Simulation summary

Compound; Method; Remark; Result
melt-quenched amorphous Ca-doped SiO2 (10 cation % Ca); r2SCAN+rVV10; a learned potential made the glass; "mass density 2.323 g/cm^3; elastic modulus (E) 67.4 GPa; avg. CN of cations 4.16; mean bond length 1.725 angstrom; energy of formation ΔEf -3.01 eV per atom"
melt-quenched amorphous germanium-antimony-tellurium-selenium (8 at.% Ge, 35 at.% Sb, 10 at.% Te and 47 at.% Se); r2SCAN with HSE06's shift; "a learned potential made the glass; this method failed a lab check: Tauc gap, between like materials"; computed optical band gap (Tauc) 1.01 eV
melt-quenched amorphous Lu-Hf-Ta-O (cation ratio Lu:Hf:Ta = 40:38:22); r2SCAN with HSE06's shift; a learned potential made the glass; "computed optical band gap (Tauc) 5.09 eV; index of refraction (n) for 633 nm light 2.048"
melt-quenched amorphous Si20.3La15.1Sr2.3O56.1N6.2; r2SCAN+rVV10; a learned potential made the glass; "mass density 4.436 g/cm^3; elastic modulus (E) 81.9 GPa; avg. CN of cations 5.45; mean bond length 2.184 angstrom; energy of formation ΔEf -3.16 eV per atom"
melt-quenched amorphous Pb-Ti-Bi-O (cation ratio Pb:Ti:Bi = 50:44:6); r2SCAN with HSE06's shift; a learned potential made the glass; computed optical band gap (Tauc) 3.44 eV
melt-quenched amorphous Si29.5B8.3O43.5N18.7; r2SCAN+rVV10; a learned potential made the glass; "mass density 2.335 g/cm^3; elastic modulus (E) 91.7 GPa; avg. CN of cations 3.75; mean bond length 1.623 angstrom; energy of formation ΔEf -2.22 eV per atom"
melt-quenched amorphous germanium-antimony-tellurium (25 at.% Ge, 38 at.% Sb and 37 at.% Te); r2SCAN with HSE06's shift; "a learned potential made the glass; this method failed a lab check: Tauc gap, between like materials"; computed optical band gap (Tauc) 0.405 eV
amorphous cobalt-boron (68 at.% Co and 32 at.% B); r2SCAN meta-GGA; a learned potential made the glass; "mass density 8.026 g/cm^3; mean coordination 11.9; mean bond length 2.334 angstrom; energy of formation ΔEf -0.0226 eV per atom"
melt-quenched amorphous antimony-tellurium-selenium (35 at.% Sb, 27 at.% Te and 38 at.% Se); r2SCAN+rVV10; a learned potential made the glass; "mass density 5.508 g/cm^3; elastic modulus (E) 19.7 GPa; mean bond length 2.740 angstrom; energy of formation ΔEf -0.104 eV per atom"
melt-quenched amorphous germanium-arsenic-antimony-sulfur (32 at.% Ge, 14 at.% As, 14 at.% Sb and 40 at.% S); r2SCAN+D3; a learned potential made the glass; per-atom formation energy -0.109 eV per atom
melt-quenched amorphous Si-B-P-O (cation ratio Si:B:P = 54:31:15); r2SCAN meta-GGA; a learned potential made the glass; static relative permittivity εr 3.84
amorphous cobalt-iron-chromium-boron (43 at.% Co, 27 at.% Fe, 8 at.% Cr and 22 at.% B); r2SCAN meta-GGA; a learned potential made the glass; "mass density 7.721 g/cm^3; mean coordination 12.2; mean bond length 2.432 angstrom; energy of formation ΔEf 0.0398 eV per atom"
amorphous Si50La25Zr25 oxide; r2SCAN meta-GGA; a learned potential made the glass; static relative permittivity εr 12.7
melt-quenched amorphous Si-K-Na-B-O (cation ratio Si:K:Na:B = 52:30:10:8); r2SCAN with HSE06's shift; a learned potential made the glass; "computed optical band gap (Tauc) 5.82 eV; index of refraction (n) for 633 nm light 1.474"
amorphous Si54Mg46 oxynitride with 38% N; r2SCAN meta-GGA; a learned potential made the glass; static relative permittivity εr 8.92
melt-quenched amorphous Si22.5Al11.7Zr4.7O39.8N21.4; r2SCAN+rVV10; a learned potential made the glass; "mass density 3.238 g/cm^3; elastic modulus (E) 147 GPa; avg. CN of cations 4.36; mean bond length 1.809 angstrom; energy of formation ΔEf -2.38 eV per atom"